Computed values

RbCu2F5 (C2/c), element: Cu | r2SCAN+U+V | average U value from linear response theory with r²SCAN 6.77 eV | metal–ligand ⟨V⟩ (LR, r2SCAN) 1.12 eV